DFT-LDA predicts that In2PSb [R3m] (+2% biaxial strain in the (0001) plane) (remark: doubtful) has a density of states within about 0.2 eV of the Fermi level of 0.075 states/eV per atom.
r2SCAN+rVV10 predicts that Ge2C3 [R3m] (-1.5% biaxial strain in the (0001) plane) has a density of states within about 0.2 eV of the Fermi level of 0.116 states/eV per atom, an energy relative to the unstrained cell of 7.055 meV/atom and a mean in-plane stress, positive in tension of -6.712 GPa.
DFT-LDA predicts that tetragonal strontium calcium ruthenium oxide (SrCaRu$_2$O$_6$) [I$\bar{4}$2m] (uniaxial strain ε = -2% along [100]) has a density of states within about 0.2 eV of the Fermi level of 0.882 states/eV per atom, an energy relative to the unstrained cell of 2.223 meV/atom and a uniaxial stress, positive in tension of -2.714 GPa.
DFT (PBEsol) predicts that cubic Ni$_2$AgSn intermetallic [Fm$\bar{3}$m] ((110)-plane biaxial strain: +3.6%, cell clamped out of plane) has a density of states within about 0.2 eV of the Fermi level of 0.609 states/eV per atom, a mean Fermi velocity of 5.788 10⁵ m/s, an energy relative to the unstrained cell of 35.37 meV/atom and a mean in-plane stress, positive in tension of 10.19 GPa.
DFT-LDA predicts that cubic CoAuCuIn intermetallic [F$\bar{4}$3m] ((110)-plane biaxial strain: -3.6%, cell clamped out of plane) has a density of states within about 0.2 eV of the Fermi level of 0.647 states/eV per atom, a mean Fermi velocity of 4.789 10⁵ m/s and an energy relative to the unstrained cell of 54.75 meV/atom.
DFT (PBE) predicts that a sheet of NbS2 has a density of states within about 0.2 eV of the Fermi level of 0.617 states/eV per atom.
PBEsol+U predicts that rhombohedral calcium lanthanum chromium oxide (CaLa$_2$CrO$_6$) [R$\bar{3}$] has a density of states within about 0.2 eV of the Fermi level of 0.482 states/eV per atom, a spin polarisation near the Fermi level of 100 % and a largest spin moment on one atom of 2.295 μB.
revPBE predicts that orthorhombic yttrium hafnium carbide (YHfC$_4$) [Pmmm] (under biaxial strain of -1% in the (001) plane) has a density of states within about 0.2 eV of the Fermi level of 0.204 states/eV per atom.
DFT (PBEsol) predicts that orthorhombic PdZnAl$_6$ intermetallic [Pmmm] has a density of states within about 0.2 eV of the Fermi level of 0.345 states/eV per atom.
DFT (PBE) gives tetragonal strontium zirconium indium nitride (Sr$_3$Zr$_3$In$_2$N$_2$) [P$\bar{4}$m2] (under biaxial strain of -1.2% in the (001) plane) a density of states within about 0.2 eV of the Fermi level of 0.523 states/eV per atom.
DFT (PBE) gives orthorhombic hafnium niobium silicide (HfNb$_3$Si$_4$) [Pmmm] a density of states within about 0.2 eV of the Fermi level of 0.480 states/eV per atom.
DFT (PBEsol) gives MnRu2CoGe2 [P3m1] a density of states within about 0.2 eV of the Fermi level of 0.474 states/eV per atom, a spin polarisation near the Fermi level of 73.01 % and a largest spin moment on one atom of 3.013 μB.